DFT results

We ran LAK on B1 ScS (ε = -2.25% along [001], all other strain components zero) and found that its near-Fermi-level density of states (DOS, window half-width ≈ 0.2 eV) is 0.515 states/eV per atom, its average Fermi velocity is 7.453 10⁵ m/s, its total energy per atom referenced to zero strain is 9.006 meV/atom and its uniaxial stress (tension positive) is -6.362 GPa.